First-principles data

[LDA] a bilayer of α-In2Se3-type In2S3 (fourfold side up) on α-In2Se3-type In2S3 (fourfold side down) in AbBcA BaCcB stacking, at -4% biaxial strain, sites lettered from the bottom, anions in capitals (remark: not checked against measurements; a layer's own planes slip at some shifts, so it may keep its form only by symmetry): interlayer distance between facing atomic planes = 2.847 angstrom, electrostatic potential difference (vacuum above minus vacuum below) = 17.2 mV, ω_shear (rigid layers) = 14.3 1/cm, ω_LBM (rigid layers) = 25.5 1/cm, interlayer electrostatic potential difference (top minus bottom, averaged over each layer's atoms) = 17.4 mV